Simulation summary

Calculations on K₂AgOI (P4/mmm) with r²SCAN (remark: without LO-TO splitting) yield a highest Γ-point phonon frequency of 548 cm-1.
Calculations on W₂PtPd₃ (Pmm2) with PBEsol yield a Θ_D (elastic) of 381.4 K.
Calculations on Si₇Sn (I4̄2m) with PBEsol yield a K_0 of 85 GPa.
Calculations on PtPdAgSi (P4mm) with PBEsol yield a K_0 of 172 GPa.
With HSE06, we obtain for TaW₅ (Cmmm) (-3.6% uniaxial deformation along [001]) a DOS within ~0.2 eV of E_F of 0.255 states/eV per atom, a strain-induced change in total energy of 25.68 meV per atom and a uniaxial stress σ (positive in tension) of -14.22 GPa.
Calculations on AgCd2GaSe4 (I-42m) with PET-OMat-S+D3(BJ) (machine-learned potential) yield a heat of formation of -0.47 eV atom⁻¹.
With PET-OMAD-S (machine-learned potential), we obtain for Y₂ZrN₃ (P3̄m1) an elastic tensor component C44 of 149.7 GPa, a VRH Poisson's ratio of 0.221, a longitudinal sound velocity v_l (polycrystalline) of 7.696 km s⁻¹, a transverse wave speed c_T in a polycrystalline solid of 4.604 km s⁻¹ and a Θ_D (elastic) of 640.4 K.
Calculations on AsPTe₃ (P2/m) with PBEsol+D3 yield a polycrystalline shear modulus in the Voigt-Reuss-Hill approximation of 29.36 GPa, a VRH Young's modulus of 73.48 GPa, a highest Γ-point phonon frequency of the simulation cell of 265.8 cm-1 and a VRH Poisson's ratio of 0.252.